First-principles data

* shorted metal-ferroelectric-metal structure of Pca2_1 HfO2(001) with W(110) as top and bottom electrodes, 8 cation planes thick, bcc W strained to fit the film, abrupt single-domain model, polarization counted from cubic fluorite, with 1/2 O added and 1/2 H added for each outermost cation at its top interface, polarized away from the top interface: RPBE on r2SCAN+rVV10 geometries (remark: not checked against measurements; includes any change in the interface's reconstruction) interface hydroxylation energy vs. O2 and H2 at 0 K, without corrections -3.63 eV per OH added